wurtzite AlN (space group P63mc), Be on Al's site next to Si on Al's site, charge 0, atom: N with 1 Si at 1.74 Å, 2 Al at 1.91 to 1.92 Å and 1 Be at 2.01 Å, 1.7 Å from the defect; r2SCAN ΔSCF (remark: such values missed their lab check); N 1s binding energy shift with respect to the pristine bulk 0.18 eV; N 1s BE shift due to initial-state effects, relative to the perfect lattice 0.25 eV; final-state term of the N 1s CLS (referenced to the defect-free bulk) -0.07 eV